{"compound": "layered hexagonal AlN alloyed with Zn and Si (16.7% and 16.7% of the cation sublattice, respectively), flat layers imposed", "system": "zero stress, one Al₃₂Zn₈Si₈N₄₈ special quasirandom structure (SQS)", "method": "GGA-PBEsol", "remark": "not checked against measurements", "ΔE relative to wurtzite [meV per formula unit]": 291.3}
{"compound": "4H-SiC", "system": "Na substitutional on Si (Na_Si), 4H polytype, quasi-cubic Si site, charge q = 0, spin moment 3 μB, defect density 1 × 10²⁰ cm⁻³, orientational average", "method": "r2SCAN + T-matrix and Boltzmann transport", "remark": "this method missed its lab check; leaves out scattering by the defect's spin or reorientation; the change in the bonds probably reaches beyond the atoms calculated", "lattice thermal conductivity suppression (1 − κL/κL,0) at room temperature [%]": 58, "defect-induced thermal resistivity at room temperature [m K/kW]": 3.3}
{"compound": "H-transfer step from adsorbed CH₃O to the Rh(111) surface, CH₃O* → HCHO* + H*", "method": "r2SCAN+rVV10//rev-vdW-DF2", "remark": "the same calculation in rev-vdW-DF2 missed its lab check; the slab's lower magnetic state isn't used", "energy barrier for the surface reaction from the adsorbed initial state [eV]": 0.55}
{"compound": "bare Cu(111)", "system": "Si atom (bonded to 2 H, and to 3 Cu of the surface) of intact adsorbed Si3H8, coverage 1.14 per nm²", "method": "PBEsol ΔSCF on r2SCAN+rVV10 geometries", "remark": "not checked against measurements; partly dissociated, with a bond stretched by over 18%", "core-level Si 2p3/2 binding-energy shift (relative to Si bonded to 2 H and 2 Si in gaseous Si3H8, after adding the adsorbate-free surface's work function) [eV]": -1.53}
{"compound": "amorphous In-Ga-Zn-O (In:Ga:Zn = 5:1:6)", "system": "Zn atom (bonded to 5 O; to 4 O without the defect; 3.89 Å from the defect) at interstitial H (charge -1; as H on metal; nearest metals In at 1.9 Å, In at 1.9 Å, In at 2.8 Å, Zn at 3.0 Å and Zn at 3.2 Å)", "method": "LAK on r2SCAN geometries", "remark": "such values missed their lab check; a learned potential made the glass; usually not the lowest form at this charge", "⁶⁷Zn C_Q [MHz]": -18.2}
{"compound": "antipolar orthorhombic Hf₀.₅Zr₀.₅O₂ (Pbca) with 12.5% of the cations replaced by V and 6.25% of the anions by N", "system": "zero stress, one Hf₁₄Zr₁₄V₄O₆₀N₄ special quasirandom structure (SQS)", "method": "HSE06 on r2SCAN+rVV10 geometries", "remark": "not checked against measurements", "theoretical E_gap (counting any defect levels) [eV]": 3.63}
{"compound": "gaseous In(NMe3)⁺", "system": "singlet, cation of: (trimethylamine)indium", "method": "ωB97X-D3(BJ)", "zero-point energy [eV]": 3.340}
{"compound": "S_Al defect 2.1 Å beneath the Al/Ni-terminated (110) surface of NiAl", "method": "BEEF-vdW on rescaled rev-vdW-DF2 geometries", "remark": "the same calculation in rev-vdW-DF2 missed its lab check on pure metals", "substitution energy of S for Al (S referenced to gas-phase H₂S minus H₂, Al to solid Al) [eV]": 2.30, "ΔE_seg (this site minus the equivalent site at 4.2 Å depth) [eV]": -0.28}
{"compound": "t-ZrO₂", "system": "Fe interstitial (Feᵢ), best-case growth conditions for incorporation, μ_Fe = 0 eV with the elemental standard state as zero", "method": "r2SCAN with HSE06 band edges", "remark": "a lower state may be missing; not checked against measurements", "formation energy with the Fermi level at midgap [eV]": 2.04}
{"compound": "zinc-blende Si₀.₅Ge₀.₅", "system": "Ni substitutional on Si (Ni_Si), ordered alloy, total magnetic moment 1 μB for q = -1 and 2 μB for q = -2", "method": "HSE06 + one-dimensional multiphonon theory", "remark": "the spin is unsure; from an extrapolated curve; other routes probably dominate; such values missed their lab check badly, and real capture can be far faster", "direct multiphonon-emission cross section for valence-band hole capture at room temperature, q = -2 [cm²]": 3e-22, "direct multiphonon-emission cross section for valence-band hole capture at 450 K, q = -2 [cm²]": 1.4e-19, "hole trapping coefficient at room temperature via direct multiphonon emission, trap charge state -2 prior to capture [cm³/s]": 5.1e-15, "activation energy of the hole capture cross section near 300 K for charge state -2 [eV]": 0.45}
{"compound": "a free-standing (100) film of 6 cation layers cut from polar orthorhombic (Pca21) Hf0.5Zr0.5O2", "system": "polar axis c, Hf and Zr in alternate planes, 1×2 cell, bare, doped with 1 La for Hf and 1 interstitial H per 51 Å² cell, dopants in the second cation layer at the face with the lower vacuum level before doping", "method": "one-shot HSE06 on r2SCAN+rVV10 orbitals and geometries", "remark": "the same calculation in r2SCAN+rVV10 missed its lab check; includes a move of the H to the surface", "seg. energy w.r.t. mid-film (negative means favorable) [eV per La]": -1.050}
{"compound": "amorphous InGaZnO4 (cooled at 3 K/ps)", "system": "In atom (bonded to 6 O; 3.77 Å from the defect) at an O vacancy holding one H (charge -1; as H on metal; the missing O was bonded to 1 Ga and 2 Zn; nearest metals Ga at 1.8 Å, Zn at 2.0 Å, Zn at 2.7 Å, Ga at 3.0 Å and Ga at 3.3 Å)", "method": "r²SCAN", "remark": "not checked against measurements; a learned potential made the glass; metals trap two of the electrons, and in HSE06 such forms are almost never as stable as charge +1; includes a lasting rearrangement of the glass; without the cell's charged background, about 0.2 eV higher per unit of positive charge; with the core hole its sign may differ", "initial-state indium 1s core-electron binding energy minus its mean value in the film without defects [eV]": -0.31, "initial-state In 1s core-level binding energy shift relative to the same atom in the defect-free structure [eV]": -0.05}